According to r2SCAN with semicore states, a Ga atom (bonded to 5 O at 1.81 to 2.17 Å) in amorphous 1:4:1 indium-gallium-zinc oxide (quenched, defect-free, sample ID 4) (remark: such values missed their lab check; a learned potential made the glass) has a C_Q(⁷¹Ga) of 13.1 MHz.
At the transition-state theory on r2SCAN+rVV10 level, the reaction Si-O + NH3 → Si-NH2 + H-O of one molecule with one Si-O bond in amorphous TiSi$_{2}$O$_{6}$ network (local environment of one typical 1.6 Å bond: 4 O around the attacked Si, 1 Si and 2 Ti around the leaving O, whose remaining bonds make 100° and 151° with that bond) (remark: not checked against measurements; a learned potential made the glass; other bonds change too; includes the molecule's move from another atom, where it may react more easily; the attacked bond doesn't fully break; no tunnelling or back reaction) shows a decadic logarithm of the kinetic prefactor in s⁻¹ with the zero-point vibrational term at 25 °C of 15.4, a decadic logarithm of the kinetic prefactor in s⁻¹ with the zero-point vibrational term at 400 °C of 14.0 and a decadic logarithm of the kinetic prefactor in s⁻¹ with the zero-point vibrational term at 900 °C of 13.6.
According to r2SCAN ΔSCF on r2SCAN+rVV10 geometries, an O atom (bonded to C) of intact adsorbed tricarbonyl(1,3-cyclohexadiene)ruthenium on uncovered (110) face of tungsten (adsorbed at an areal density of 0.88/nm²) (remark: not checked against measurements; partly dissociated, with a bond stretched by over 18%; a charge-transfer final state, so the main line may lie higher) has a core-level O 1s binding-energy shift (relative to O bonded to C in gaseous Ru(chd)(CO)3, after adding the adsorbate-free surface's work function) of -1.71 eV and a final-state (screening) part of the O 1s shift (relative to O bonded to C in gaseous Ru(chd)(CO)3, after adding the adsorbate-free surface's work function) of -2.10 eV.
According to PBEsol ΔSCF on r2SCAN+rVV10 geometries, a C atom (in C2H6GaO3; bonded to 3 H and Ga) of the adsorbed product of the step O-GaMe2* + O3 → O-GaMe(OOOMe)* (earlier: GaMe3 binds at O-H and loses Me as CH4) on α-cristobalite SiO$_{2}$(101) surface with 4.9 single silanol groups per nm² (adsorbed at an areal density of 0.61/nm²) (remark: not checked against measurements; the product may have lower forms) has a C 1s core-level shift (CLS) referenced to C with 3 H and one Ga as bonded neighbors in the free TMGa molecule of 0.20 eV.
At the r2SCAN-D4//ωB97X-D3(BJ) level, the gas-phase loss of neutral bis(trimethylsilyl)amido from TeH(hmds) on electron-impact ionization, giving TeH⁺ and 2 e⁻ (hmds: bis(trimethylsilyl)amido) (remark: not checked against measurements) shows a 0 K thermochemical threshold energy of 11.11 eV.
At the RPBE//rev-vdW-DF2 level, the reaction HfNF* → HfN* + F* on Hf/N-terminated HfN(100) (remark: this method puts whole depositions too far uphill) shows a ΔE of reaction with adsorbates at infinite separation of 0.26 eV.
According to LDA on PBEsol geometries, anti-site disordering in ruthenium monoaluminide (Pm-3m, No. 221) (chemical long-range order 0.51 (1 ordered, 0 random), spin-polarized from a ferromagnetic start) (remark: relaxed without spin) has a Fermi-level DOS per atom of 0.59 states/(eV atom) and a total energy per atom referenced to the perfect lattice of 0.261 eV atom⁻¹.
At the RPBE//rev-vdW-DF2 level, the reaction HCOOH* → HCO* + OH* on Rh(111) precovered with 1.9 (MeCp) per nm² (1.57 nm² cell) (remark: not checked against measurements) shows a ΔE of reaction with adsorbates at infinite separation of 0.15 eV.
At the GGA-PBEsol level, interstitial O at the metastable form of the Σ5 (310)[001] symmetric tilt grain boundary in θ-CuAl2 (one solute atom per 0.91 nm²) (remark: not checked against measurements; a lower structure may exist; the fracture surfaces are metastable) shows a Rice-Wang strengthening energy per solute atom (positive = strengthening, negative = embrittling), solute in its most stable site on either fracture surface of -0.25 eV.
At the HSE level, a Nb–F defect pair (NbHf–FO) in monoclinic hafnium(IV) oxide (charge +1, spin 1/2, on the O site with 3 Hf at a mean 2.08 Å, about C1 symmetry, nucleus: Hf with 7 O at 2.04 to 2.25 Å, 3.37 Å from the atom with the most spin) (remark: hardly checked against measurements for such a metal; the isotropic part lacks core polarization) shows a smallest-magnitude principal value of the ¹⁷⁷Hf hyperfine tensor of 16.5 MHz, an intermediate-magnitude principal value of the ¹⁷⁷Hf hyperfine tensor of 17.3 MHz and a largest-magnitude principal value of the ¹⁷⁷Hf hyperfine tensor of 18.5 MHz.
According to rev-vdW-DF2, MoCp(CO)2(NO) adsorbed on Mo(110) precovered with 4.6 NH per nm² (supercell area of 1.75 nm²) (remark: this method missed its lab check on clean surfaces; an adsorbed state may be short-lived) has an adsorption energy ΔE$_{ads}$ (exothermic negative) of -5.38 eV.
At the r2SCAN+rVV10 level, the reaction Mg-O + HF → Mg-F + H-O of one molecule with one Mg-O bond in amorphous MgAl2O4 (lowest found in a search over such bonds) (remark: barely checked against measurements; a learned potential made the glass; probably about 0.2 eV too low, to judge by coupled cluster on molecules; the search is unsure in glasses with a metal; the molecule may have easier ways to react; the attacked bond doesn't fully break) shows an E(TS) − E(free molecule) − E(empty glass) of -0.50 eV.
At the r²SCAN level, an O atom (neighbours Ga at 1.82 Å (which has 4 O), Ga at 1.84 Å (4 O), Zn at 1.96 Å (3 O); 2.49 Å from the defect) at an O vacancy with one H 2.9 Å away (charge 0; as H on metal; the missing O was bonded to 1 Ga and 3 Zn; the metals nearest to the vacant site are Zn at 1.7 Å, Zn at 1.9 Å, Ga at 3.4 Å, Zn at 3.4 Å and Ga at 3.6 Å) in amorphous Ga-Zn oxide (Ga:Zn = 1:2) (remark: a learned potential made the glass; this form is never the stable one in HSE06) shows a s-orbital spin population in the atom's PAW sphere of 0.005 electrons and a p-electron spin moment of the atom within its PAW sphere of 0.025 electrons.
According to r2SCAN+rVV10, the reaction Si-Si + HCl → Si-Cl + H-Si of one molecule with one Si-Si bond in a-SiOₓ (x = 1.5, Si$_{44}$O$_{66}$ model) (for one 2.31 Å bond taken as typical, between an attacked Si with 1 O and 3 Si nearest neighbours and a leaving Si with 3 O and 1 Si at 105°, 111° and 116° to the bond) (remark: not checked against measurements; the glass is a bond-switching model) has an energy of the pre-reaction complex relative to the gas-phase molecule and the bare glass of -0.34 eV.
At the HSE06 on r2SCAN geometries level, a Zn atom (bonded to 4 O; 3.56 Å from the defect) at an O vacancy holding two H (charge 0; as two H on metals; the missing O was bonded to 2 In and 2 Zn; nearest metals In at 2.2 Å, In at 2.2 Å, Zn at 2.4 Å, Zn at 3.1 Å and Zn at 3.1 Å) in amorphous 2:1:3 indium-gallium-zinc oxide (remark: such values missed their lab check; a learned potential made the glass) shows a ⁶⁷Zn NQCC (C_Q) of 22.8 MHz.
According to HSE06 ΔSCF, an N atom (bonded to 2 Si at 1.73 to 1.77 Å and 1 Ga at 1.92 Å; 2.5 Å from the defect's centre; 1.2 Å into the amorphous Si3N4 from the interface at the Ga face (0001) of GaN) at an N vacancy (charge -1; 3.4 Å into the amorphous Si3N4 from the interface at the Ga face (0001) of GaN) in a stack of Si$_{3}$N$_{4}$/GaN (polar faces) (remark: atoms' shifts narrowly missed their lab check; one small model of the interface) has a N 1s core-level shift relative to the same atom in the defect-free structure of -0.38 eV.